DFT (PBEsol) gives the band of the O-C stretch of CH2 bonded to C and O (mixed with the C-C stretch of CH3 bonded to C; the 3rd highest in wavenumber of 3 such; one mode per cell) at the reacting site after the step O-H* + Hf(OEt)4 → O-Hf(OEt)3* + EtOH on low-cristobalite SiO2(101) (single-silanol coverage: 4.9 nm⁻²) (in-plane cell area of 1.6 nm²) (remark: not checked against measurements; the product may have lower forms; rough, from few k-points) an infrared intensity per cell, sum of the two in-plane polarizations of 160 km/mol.

DFT (PBEsol) gives the band of the Si-H stretch of SiH bonded to three Si (2 modes per cell) beside the reacting site before the step SiH3Cl(g) → SiH3* + Cl* (at two bonded surface atoms (bare Si and bare Si)) on otherwise H-saturated Si(110) surface (in-plane cell area of 1.3 nm²) (remark: not checked against measurements) an infrared band strength per cell for out-of-plane polarisation of 14 km/mol.

r2SCAN+rVV10 predicts that the band of the C-C stretch of CH3 bonded to C (mixed with the N-C stretch of CH3 bonded to N; one mode per cell) at the reacting site after the step N-Hf(NH2)(NEtMe)2* + NH3 → N-Hf(NH2)2(NEtMe)* + HNEtMe (earlier: Hf(NEtMe)4 binds at N-H and loses NEtMe as HNEtMe, then NH3 replaces the grafted group's NEtMe with NH2, releasing HNEtMe) on β-Si3N4(0001) with NH2 and NH coverages of 6.0 and 6.0 nm⁻² (in-plane cell area of 1.5 nm²) (remark: not checked against measurements; the product may have lower forms) has an infrared band strength per cell for out-of-plane polarisation of 8.0 km/mol.

DFT (PBEsol) gives the band of the symmetric W-F stretch of F bonded to Mo and W (mixed with the Mo-F stretch of F bonded to Mo and W; one mode per cell) at the reacting site after the step WF4* → WF3* + F* (earlier: WF6 dissociates at its bond to F, then the fragment gives F to the face) on clean Mo(110) surface (in-plane cell area of 1.1 nm²) (remark: not checked against measurements; the product may have lower forms) an infrared band strength per cell for out-of-plane polarisation of 2.3 km/mol.